DFT results

- Er3CuAl3Ge2 (space group P-62m), (21-31) surface plane: PBEsol surface energy 1.42 J/m²
- Hf3AlB8 (space group P6/mmm): LDA mean surface energy of the equilibrium shape 2.59 J/m², share of the equilibrium shape on its main form of face 46 %, flatness of the equilibrium shape 2.009, elongation of the equilibrium shape 1, sphericity of the equilibrium shape 0.87, formation energy of a 5 nm particle -0.589 eV per atom
- Cu2SeCl (space group I-42d), (211) surface plane: r²SCAN+rVV10 surface energy 0.45 J/m²
- Ti3RuO8 (space group Immm): r²SCAN+rVV10 volume 10.4 Å³ per atom
- Sc4CuS2 (space group R-3m): r2SCAN volume 19.3 Å³ per atom
- chromium oxybromide (space group Pmmn): r²SCAN+rVV10 density 4.73 g/cm³, energy above competing phases 63 meV/atom, cohesive energy 4.49 eV/atom
- La3Ru8B6 (space group Fmmm): r2SCAN volume 14.0 Å³ per atom
- YZrNi2 (space group P21/m): r2SCAN root-mean-square Fermi velocity 3.19 10⁵ m/s, plasma frequency along a 3.27 eV, plasma frequency along b 3.56 eV, plasma frequency along c 2.66 eV
- ε-Cu3Sn (space group Pmmn), (001) surface plane: RPBE adsorption energy of whole O2 in RPBE -0.29 eV
- Co3Pt2Ga8 (space group Cmmm): r2SCAN formation energy -0.35 eV per atom
- La2Ni4GaSi3 (space group P-4m2): r2SCAN formation energy -0.73 eV per atom
- LiSmS2 (space group R-3m), (10-14) surface plane: r2SCAN surface energy 0.50 J/m²
- Sr5Ti2N6 (space group C2/c), (11-1) surface plane: r2SCAN surface energy 0.80 J/m²
- PdGeS3 (space group C2/m): r²SCAN+rVV10 volume 21.4 Å³ per atom
- LaRhIn2 (space group Cmcm): r2SCAN density 8.42 g/cm³, energy above competing phases -47 meV/atom, cohesive energy 4.31 eV/atom, states at Fermi level 0.40 per eV per atom
- Cu2SnSe2S (space group Cmc21), (100) surface plane: r2SCAN ionization potential 4.87 eV
- MgSiO3 (space group Pbcn), Li on Mg's site: the study of a defect (r²SCAN, against HSE06's band edges, with one trapped carrier's self-interaction removed) defect's formation energy in mid-gap, under the growth that favours it -0.11 eV
- NbCo2B4 (space group Immm): r2SCAN shear modulus 210 GPa, Young's modulus 512 GPa
- MgAl2SiN4 (space group Pc): r2SCAN bulk modulus 199 GPa
- LuScTa2O8 (space group P2), (010) surface: r2SCAN surface energy 1.01 J/m²
- La3Fe5O12 garnet: HSE06 computed least direct gap 3.44 eV
- ReSi (space group P213), (100) surface: PBEsol surface energy 2.73 J/m²
- cotunnite (lead(II) chloride): r²SCAN+rVV10 density 5.97 g/cm³, energy above competing phases -754 meV/atom, cohesive energy 3.37 eV/atom [experiment: density 5.91 g/cm³ (cotunnite), cohesive energy 797.8 kJ/mol, or 2.756 eV per atom (standard enthalpy of atomisation at 298 K)]
- HfSeS (space group P3m1): r²SCAN+rVV10 volume 23.8 Å³ per atom